DFT results

PbSnSe2, sheet, two layers, turned 180°, Pb over Se / r2SCAN meta-GGA / DOS near EF (about ±0.2 eV): 0.258 states/eV per atom
SnAsSe3, sheet / DFT-LDA / DOS near EF (about ±0.2 eV): 0.532 states/eV per atom
Ni2SnTe2 (nickel tin telluride), 2D form, bilayer, 180° twist, Te on top of Sn / DFT-LDA / DOS near EF (about ±0.2 eV): 0.620 states/eV per atom / adhesion energy between the two layers: 0.583 J/m²
SnGeTe2, 2D form, 0°-stacked bilayer with Sn directly above non-interfacial Te / r2SCAN+rVV10 / DOS near EF (about ±0.2 eV): 0.208 states/eV per atom / adhesion energy between the two layers: 0.341 J/m²
TaSe2, sheet, two layers, parallel, Se over Se / DFT-LDA / DOS near EF (about ±0.2 eV): 0.579 states/eV per atom
TaNbCSe2, 2D form, bilayer, 180° twist, Se on top of Nb / DFT-LDA / DOS near EF (about ±0.2 eV): 0.229 states/eV per atom
iron(II) chloride, 2D form, parallel-stacked bilayer with Cl directly above non-interfacial Cl / rev-vdW-DF2 / DOS near EF (about ±0.2 eV): 0.805 states/eV per atom / spin polarization around the Fermi energy: -100 % / largest atomic spin magnetic moment: 3.498 μ_B / adhesion energy between the two layers: 0.232 J/m²
Ta2CSeTe, 2D form / rev-vdW-DF2 / DOS near EF (about ±0.2 eV): 0.190 states/eV per atom
tantalum(IV) sulfide, 2D form, bilayer, 180° twist, S on top of Ta / rev-vdW-DF2 / DOS near EF (about ±0.2 eV): 0.797 states/eV per atom / adhesion energy between the two layers: 0.361 J/m²
nickel(II) telluride, 2D form / r2SCAN+D3(BJ) / DOS near EF (about ±0.2 eV): 0.837 states/eV per atom
Ti2PSe2, 2D form / HSE06+D3(BJ) / DOS near EF (about ±0.2 eV): 0.319 states/eV per atom
Ni3GeTe2, 2D form / DFT-LDA / DOS near EF (about ±0.2 eV): 0.577 states/eV per atom
Co2AsTe2, 2D form / DFT-LDA / DOS near EF (about ±0.2 eV): 0.613 states/eV per atom